According to DFT-r2SCAN, tetragonal LaNi2Sn2(100) (space group P4/nmm) (LaNi2Sn2 termination above LaNi2Sn2) has a work function of 4.03 eV.
At the DFT-r2SCAN level, orthorhombic Pd3Ge(010) (space group Cmcm) (Pd termination above 2 Pd) shows a work function of 4.79 eV.
According to DFT-r2SCAN, monoclinic SrVOSe2(001) (space group C2/m) (Se termination above V) has a work function of 5.61 eV.
According to DFT-r2SCAN, orthorhombic Ti3Mn2RuSi3(131) (space group Amm2) (MnSi termination above Ti) has a work function of 4.40 eV.
At the DFT-r2SCAN level, tetragonal YNb2Al4(110) (space group I4/mmm) (YAl2 termination above Al) shows a work function of 4.08 eV.
According to DFT-r2SCAN, hexagonal FeNi3(10-10) (space group P63/mmc) (2 Ni termination above FeNi) has a work function of 4.81 eV.
At the DFT-r2SCAN level, monoclinic BiIrO4(001) (space group P21/c) (O termination above Bi) shows a work function of 5.15 eV.
At the DFT-r2SCAN level, tetragonal HoSe2(001) (space group P4/nmm) (Se termination above Ho) shows a work function of 5.25 eV.
At the DFT-r2SCAN level, orthorhombic ordered Zr1.5Ti0.5Bi(011) (space group Immm) (Zr termination above Zr and Zr) shows a work function of 3.61 eV.
According to DFT-r2SCAN, tetragonal Y5Al(100) (space group P4/mmm) (Y2Al termination above 3 Y) has a work function of 3.13 eV.
At the DFT-r2SCAN level, monoclinic Pd5Te(20-1) (space group C2/m) (Pd2Te termination above Pd) shows a work function of 4.67 eV.
According to DFT-r2SCAN, tetragonal CoIr4(101) (space group I4/m) (half a plane of Co termination above Ir) has a work function of 4.93 eV.
At the DFT-r2SCAN level, orthorhombic YMg5Rh(001) (space group Cmcm) (half a plane of Mg termination above Mg and Mg) shows a work function of 3.62 eV.
According to DFT-r2SCAN, the (0001) surface of HfRu3Ga2 (space group P-3m1) (ending in Ga over Ru) has a work function of 4.88 eV.
At the DFT-r2SCAN level, orthorhombic VIr2Al8(123) (space group Immm) (VIr2Al8 termination above VIr2Al8) shows a work function of 4.57 eV.
According to DFT-r2SCAN, CsCl-type YIr(111) (Y termination above Ir) has a work function of 2.58 eV.